Calculated properties

SrHfSi2O7 (space group P21/c) by r²SCAN → modulus of the hafnium nuclear quadrupole coupling e²Qq/h 473 MHz, highest-frequency Hf NQR line 101 MHz
Zr$_4$CBi$_2$N (space group P$\bar{3}$m1, No. 164) by r²SCAN → Zr–N nearest-neighbor distance 2.31 Å, Zr–C nearest-neighbor distance 2.34 Å, Zr–Bi nearest-neighbor distance 3.07 Å
Sc3AuCN (space group P-3m1) by r²SCAN → average QTAIM atomic volume of Sc 9.9 Å3, average QTAIM atomic volume of Au 27.4 Å3, average QTAIM atomic volume of C 17.1 Å3, average QTAIM atomic volume of N 15.1 Å3
NbCuAuZn (space group P4mm, No. 99) by r²SCAN → total DOS at the Fermi energy calculated with SOC 0.65 per eV per atom
La6Ru2Zn (space group C2/m) by r²SCAN → modulus of the zinc nuclear quadrupole coupling e²Qq/h 4.48 MHz, highest-frequency Zn NQR line 1.25 MHz
SiNCl (space group Pca2$_1$, No. 29) by r2SCAN+rVV10 → effective mass of electrons in the layer plane 0.77 m₀, n-type DOS effective mass 0.83 m₀, conduction-band effective DOS at 300 K 1.9e+19 per cm³, E$_{CB2}$ − E$_{CB1}$ 0.34 eV, m$_h$* 3.9 m₀, in-plane hole mass 4.6 m₀
Sc$_4$HfAl$_3$ (space group P4/mmm, No. 123) by r²SCAN → volume-normalised absorption cross-section of a small spherical particle in water over 400–700 nm 15 μm²/μm³, volume-normalised absorption cross-section of a small spherical particle in water over 700–1350 nm 4.5 μm²/μm³
Hf$_2$ZrNi$_2$Rh$_2$As$_4$ (space group Pm, No. 6) by r²SCAN → total DOS at the Fermi energy calculated with SOC 0.63 per eV per atom
Sr$_2$PaNpS$_6$ (space group P2$_1$/c, No. 14) by r2SCAN+rVV10 → protactinium site moment 0.11 μB, neptunium site moment 3.58 μB
CaFeP$_2$O$_7$ (space group P$\bar{1}$, No. 2) by r2SCAN+U → elastic stiffness constant C$_{24}$ -2.5 GPa, elastic stiffness constant C$_{25}$ 20.5 GPa, elastic stiffness constant C$_{26}$ 31.4 GPa, elastic stiffness constant C$_{34}$ 2.6 GPa, elastic stiffness constant C$_{35}$ -5.5 GPa, elastic stiffness constant C$_{36}$ -4.1 GPa
La2Mg4RuAg (space group Amm2) by r²SCAN → elastic stiffness constant C$_{11}$ 64.1 GPa, elastic stiffness constant C$_{12}$ 46.7 GPa, elastic stiffness constant C$_{13}$ 28.0 GPa, elastic stiffness constant C$_{22}$ 74.0 GPa, elastic stiffness constant C$_{23}$ 29.3 GPa, elastic stiffness constant C$_{33}$ 79.8 GPa
EuGa4 (space group I4/mmm), 151Eu Mössbauer spectrum by r²SCAN → europium isomer shift referenced to EuF$_3$ -11.1 mm/s, quadrupolar coupling constant at the Eu nucleus 4.11 mm/s, principal EFG component V$_{zz}$ at the Eu site 3.27 ×10²¹ V/m², electric field gradient asymmetry η at the europium nucleus 0.00
Ce(AsO4)F (space group Pnma) by r²SCAN → principal EFG component V$_{zz}$ at the Ce site -13.7 ×10²¹ V/m², electric field gradient asymmetry η at the cerium nucleus 0.94, principal EFG component V$_{zz}$ at the As site 4.45 ×10²¹ V/m², electric field gradient asymmetry η at the arsenic nucleus 0.24, modulus of the arsenic nuclear quadrupole coupling e²Qq/h 33.5 MHz, highest-frequency As NQR line 16.9 MHz
BaSrRuO$_4$ (space group I4mm, No. 107) by r²SCAN → magnetisation μ$_{0M}$ 0.23 T, spin polarisation P(E$_F$) -95 %
C10H7N5O2 (space group Cc) by r2SCAN+rVV10 → average electron effective mass 7.20 m₀
AsP (space group C2/m, No. 12) by r2SCAN+rVV10 → K/μ 1.33, longitudinal sound velocity v$_L$ 4.53 km/s, transverse sound velocity 2.78 km/s, average elastic wave velocity v$_m$ 3.07 km/s, Debye temperature θ$_D$ 341 K, lower limit of lattice thermal conductivity 0.78 W m⁻¹ K⁻¹
FrK$_2$I$_3$ (space group P$\bar{3}$m1, No. 164) by r2SCAN+rVV10 → average electron effective mass 0.36 m₀
Ba6PtS5 (space group C2/m) by r2SCAN with spin–orbit coupling → spin splitting of the valence band 0.00 meV, k-linear spin-splitting coefficient of the valence band 0.00 eV Å, conduction band spin-splitting energy 0.00 meV, conduction-band spin-splitting constant α 0.00 eV Å
Ti$_2$NiZn (space group P4/mmm, No. 123) by r²SCAN → ρλ figure of merit along the worst transport axis 70.7 ×10⁻¹⁶ Ω m²
SrPdGa (space group P$\bar{6}$m2, No. 187) by r²SCAN → ΔH$_f$ -0.68 eV atom⁻¹
Na$_2$Mg$_2$NiH$_6$ (space group Pnma, No. 62) by r²SCAN → 3d orbital population per Ni atom (occupied states) 9.1, Ni 3d-band center vs. VBM (occupied states) -1.47 eV, 1s orbital population per H atom (occupied states) 1.5, H 1s-band center vs. VBM (occupied states) -4.58 eV
ZrPdZn$_2$ (space group F$\bar{4}$3m, No. 216) by r²SCAN → lightness (L*) 73, CIELAB a* 4, b* value 1, metric chroma C*$_{ab}$ 4
Nb$_2$NiRh (space group P4/mmm, No. 123) by r²SCAN → Nb–Ni nearest-neighbor distance 2.75 Å, Nb–Rh nearest-neighbor distance 2.75 Å
LaPt$_2$Al$_2$ (space group I4/mmm, No. 139) by r²SCAN → elastic stiffness constant C$_{11}$ 148 GPa, elastic stiffness constant C$_{12}$ 112 GPa, elastic stiffness constant C$_{13}$ 108 GPa, elastic stiffness constant C$_{33}$ 156 GPa, elastic stiffness constant C$_{44}$ 40.1 GPa, elastic stiffness constant C$_{66}$ 10.8 GPa